GaOF (P4_12_12, #92) / hybrid DFT (HSE06) / calculated electronic band gap 5.07 eV